First-principles data

monoclinic C3NBr (space group P21/m) | r²SCAN+D4 | ρ_calc 2.29 g/cm³ | energy above the convex hull of competing phases 806 meV atom⁻¹
orthorhombic intermetallic EuPtCd2 (space group Cmcm) | DFT (r2SCAN) | ρ_calc 10.34 g/cm³ | energy above the convex hull of competing phases -22 meV atom⁻¹ | cohesive energy of the solid 3.16 eV per atom | density of states at the Fermi energy 0.65 per eV per atom
cubic intermetallic LiYPdPb (space group F-43m) | DFT-PBE | cell volume per atom 20 Å³/atom
cubic intermetallic Ta2ReIr (space group Fm-3m) | DFT (r2SCAN) | formation energy -0.4 eV per atom